First-principles data

Cu₂CdGeS₂Te₂ [Ama2] (+2.4% biaxial strain in the (100) plane) was studied in vdW-DF2, where its average DOS within approximately ±0.4 eV of the Fermi level equals 0.206 states/eV per atom.

Y5ScPt3Pd3 [Imm2] was studied in EV93, where its average DOS within approximately ±0.4 eV of the Fermi level equals 0.631 states/eV per atom.

Within LDA, WF5 [C2/m] is found to have an average DOS within approximately ±0.4 eV of the Fermi level of 0.876 states/eV per atom.

Fe₆C₃N₂ [R3̄m] (at 6 GPa) was studied in HSE06, where its average DOS within approximately ±0.4 eV of the Fermi level equals 0.251 states/eV per atom.

Hf₄GaO₈ [F4̄3m] (-1% biaxial strain in the (001) plane) was studied in BLYP, where its average DOS within approximately ±0.4 eV of the Fermi level equals 0.230 states/eV per atom.

Rh2AlIn [P-3m1] was studied in r2SCAN, where its average DOS within approximately ±0.4 eV of the Fermi level equals 0.399 states/eV per atom.

Sr₂YO₃ [P3̄m1] (P-3m1 order with 33% unlike pairs) was studied in HSE06, where its average DOS within approximately ±0.4 eV of the Fermi level equals 0.206 states/eV per atom.

OsSb₆O₁₂ [R3̄] (on the lattice of OsBi6O12) was studied in rev-vdW-DF2, where its average DOS within approximately ±0.4 eV of the Fermi level equals 0.327 states/eV per atom.

Within vdW-DF-C09, HfTaNb₂S₈ [C2/m] (+3% biaxial strain in the (100) plane) is found to have an average DOS within approximately ±0.4 eV of the Fermi level of 0.442 states/eV per atom.

Within r2SCAN, Zr₄Ti₄CuAg₃ [I4mm] is found to have an average DOS within approximately ±0.4 eV of the Fermi level of 0.835 states/eV per atom.

UCo₂Ge₂ [P4/mmm] was studied in r²SCAN+SOC (remark: doubtful), where its average DOS within approximately ±0.4 eV of the Fermi level equals 0.718 states/eV per atom, its highest spin moment of any atom equals 2.114 μB and its maximum magnitude of the site-projected orbital moment equals 1.198 μB.

TiHfZrTaSe8 [Cm] (at 2 GPa) was studied in r²SCAN+D3(BJ), where its average DOS within approximately ±0.4 eV of the Fermi level equals 0.326 states/eV per atom.